First-principles data

- amorphous InGaZnO4 (a-InGaZnO4), O atom (of a hydroxyl; neighbours Ga at 1.88 Å (which has 4 O), Zn at 2.06 Å (5 O); H at 0.992 Å; 0.99 Å from the defect) at interstitial H (charge +1; as a hydroxyl; nearest metals Zn at 2.3 Å, Ga at 2.4 Å, Zn at 2.8 Å, In at 3.0 Å and Ga at 3.1 Å): r²SCAN with half a core hole (remark: such values missed their lab check; a learned potential made the glass; the structure isn't a minimum in HSE06; includes a lasting rearrangement of the glass) O K-edge XANES onset shift (same atom, with defect minus without) 2.10 eV, O K-edge NEXAFS centroid shift referenced to the same atom without the defect 1.28 eV